transition-state theory on ωB97M-V//r2SCAN+rVV10 predicts that the reaction O-H* + HfCpCl3 → O-Hf(C5H5)Cl2* + HCl (HfCpCl3 = trichloro(cyclopentadienyl)hafnium) at a full inhibitor layer of acetylacetone (enol) (bound by Hacac + OH* → C5H7O2* + H2O; 3.3 per nm²) on amorphous HfO₂ with 6.7 OH per 100 Å² of surface (at a gas pressure of 10 Pa, in a 1.19 nm² simulation cell) (remark: not checked against measurements; a surface atom is drawn up, over an unknown barrier; an unconfirmed saddle; one patch of a glass that a learned potential made; with estimated vibrations) has a log k (base 10, k in s⁻¹) for the surface reaction from the adsorbed state at 250 °C of -11.2.